SnNi$_6$Sb in P4/mmm, (112) surface by RPBE -> E$_{ad}$ of H using RPBE -0.66 eV, E$_{ad}$ of Cl using RPBE -0.96 eV, DFT-RPBE ΔΔE_ads(H − Cl) 0.30 eV